DFT results

## Cs2Tl3Br5 (C2/m), Zn substituting for Tl (6-fold site), 1 in 9
r2SCAN meta-GGA results
computed largest eigenvalue gap in the neighborhood of the Fermi level: 2.598 eV
computed energy of the lowest unoccupied state relative to the highest occupied state: 0.586 eV

## cubic InP (F-43m)
evGW@r2SCAN results
remark: doubtful: differences from other cells or methods may come from unequal k-meshes, smearings or other settings
computed largest eigenvalue gap in the neighborhood of the Fermi level: 1.179 eV
computed energy of the lowest unoccupied state relative to the highest occupied state: 1.179 eV
measured: band gap 1.35 eV (cubic (-43m))